Crystal; Space group; Functional; Result
LiMgIn; P6₃/mmc; r2SCAN+rVV10; "ρ_calc 3.78 g/cm^3; energy relative to competing phases 67 meV atom⁻¹; cohesive energy Ec 2.22 eV atom⁻¹; D(EF) 0.28 per eV per atom"
BiInTeO₆; P312; r2SCAN; atomic volume 13.8 Å³ per atom
Zr₃HgO; Pm3̄m; PBEsol; magnetic moment per atom 0.00 μB/atom
Pd₂Zn; Pnma; r2SCAN; formation energy from the elements -0.48 eV atom⁻¹
CsSnSe3; P-1; derived from AMSET without the carriers' screening of phonons (r2SCAN's bands fitted to HSE06's, with spin-orbit coupling), and from the phonons' Boltzmann equation (r2SCAN+rVV10); maximum p-type thermoelectric figure of merit at 900 K (κL scaled from 300 K) 0.52
NaMg₄Sn₂; P4₂/mnm; r2SCAN; "ρ_calc 3.28 g/cm^3; cohesive energy Ec 2.25 eV atom⁻¹; D(EF) 0.236 per eV per atom"
Ta₄Mo₃; C2/m; PBEsol; 300 K resistivity of 8-nm-wide square nanowires calculated with spin-orbit interaction 14.3 μΩ-cm
Cs₂TiSe₄(112̄) slab; C2/m; r2SCAN+rVV10; E_surf 0.25 J/m²